Simulation summary

YGaN2 (space group P-4m2) / DFT (PBE) / ρ: 5.182 g/cm³ / ⟨dNN⟩: 2.091 Å / cell length a: 3.500 Å / unit-cell parameter c: 4.882 Å / mean Y-site bond distance (CN = 4): 2.232 Å